PBEsol+DMFT at 600 K gives bixbyite Ti$_2$O$_3$ (Ia$\bar{3}$, no. 206) (double counting: following, bands: pbesol, kelvin: 600) a DMFT fractional weight of one magnetic ion species in the states at the poorer gap edge of 0.00 %.

r2SCAN gives tetragonal Sc$_2$WCoOs$_4$B$_2$ (P4/mbm, no. 127) (no spin) a volume of 13.1 A^3/atom.

r2SCAN gives orthorhombic LiHgPb$_2$ (Pmmm, no. 47) a calculated band gap E$_g$ of 0.00 eV.

derived from evGW0 from r2SCAN and from G₀W₀@r2SCAN predicts that monoclinic Hf$_2$ON$_2$ (C2/c, no. 15) has a change in the G0W0 bandgap due to eigenvalue self-consistency in G (evGW0) of 0.12 eV.

r2SCAN+U predicts that orthorhombic TiGeO$_2$ (Pmmn, no. 59) has an enthalpy of formation of -2.24 eV/atom.

PBEsol gives antiperovskite MgNi$_3$C an enthalpy of formation of -0.17 eV/atom.

r2SCAN+rVV10 gives orthorhombic Bi$_2$RuO$_5$ (Pnma, no. 62) a density ρ of 8.13 g/cc, an energy relative to the most stable decomposition products of 149 meV atom⁻¹ and an atomisation energy per atom of 4.41 eV/atom.

r2SCAN gives cubic Ga$_2$Ge$_7$ (P$\bar{4}$3m, no. 215) a volume of 22.9 A^3/atom.

r2SCAN predicts that rhombohedral Mo$_2$SiO$_5$ (R$\bar{3}$c, no. 167) has a net magnetic moment μ of 0.00 Bohr magnetons per atom.

r2SCAN predicts that rhombohedral ScNi$_4$Al$_3$ (R$\bar{3}$m, no. 166) has a bulk modulus K of 154 GPa.

r2SCAN predicts that tetragonal Ti$_3$OsIr (I4mm, no. 107) has a volume of 15.0 A^3/atom.

r2SCAN+rVV10 gives monoclinic Cs$_{12}$GaGe$_4$NbS$_{18}$ (Cm, no. 8) a volume of 33.7 A^3/atom.

r2SCAN predicts that hexagonal ZrTi$_3$Mo$_2$Fe$_{12}$ (P$\bar{6}$2m, no. 189) has an enthalpy of formation of -0.07 eV/atom.

r2SCAN predicts that monoclinic Cu$_2$NbO$_3$ (P2$_1$/m, no. 11) has an enthalpy of formation of -1.67 eV/atom.

HSE06 predicts that RbLi(NO3)2 (R-3) has a calculated band gap E$_g$ of 4.64 eV.

r2SCAN predicts that monoclinic ordered Ta$_{0.5}$Nb$_{0.5}$O$_2$(010) (P2$_1$, no. 4) has an E$_{surf}$ of 1.35 J/m².